Simulation summary

elementary step HN(CH3)2* → N(CH3)2* + H* at the Al/Ru-terminated (110) surface of RuAl by rev-vdW-DF2 => transition-state N–H bond length for the bond being broken 1.53 Å, imaginary frequency of the transition state (magnitude, rigid slab) 1060 cm⁻¹, net Bader charge on the adsorbate in the activated complex -0.23 e, ZPE(TS) − ZPE(reactant state) -0.28 eV
elementary step Hf(NH)I3* → HfNI3* + H* at the Hf/N-terminated (100) surface of HfN by rev-vdW-DF2 => transition-state N–H bond length for the bond being broken 1.55 Å, imaginary frequency of the transition state (magnitude, rigid slab) 1370 cm⁻¹, net Bader charge on the adsorbate in the activated complex -1.41 e, ZPE(TS) − ZPE(reactant state) -0.14 eV